| Compound | Space group | Case | Theory | Remark | Isotropic hyperfine constant a(²⁵Mg) [MHz] | Anisotropic ²⁵Mg hyperfine coupling constant b (A∥ = a + 2b) [MHz] |
|---|---|---|---|---|---|---|
| MgO | Fm-3m | F on O's site next to Ga on Mg's site, charge +1, spin 1/2, about C4v symmetry, nucleus: Mg with 6 O at 2.07 to 2.11 Å, 4.24 Å from the atom with the most spin, mean of 4 alike | r2SCAN on HSE06 geometries | this charge is never the stable one; the isotropic part lacks core polarization | -4.83 | -0.34 |